Simulation summary

Calculations on RbLi2AsCl6 in R-3 with PBEsol yield a computed lowest direct bandgap of 3.593 eV.
With GW (G0W0 from HSE06), we obtain for PbSiO4 in F-43m (on the lattice of SnSiO4) a computed energy band gap of 5.60 eV.
Calculations on Pb3Sn2MgS6 in C2/m with PET-OMAD-S (machine-learned potential) yield a volume of 23.7 Å³/atom.
Calculations on α-La2WO6 (-2.25% biaxial strain in the (001) plane, other dimensions held) with r2SCAN yield an average electron effective mass of 1.59 m0.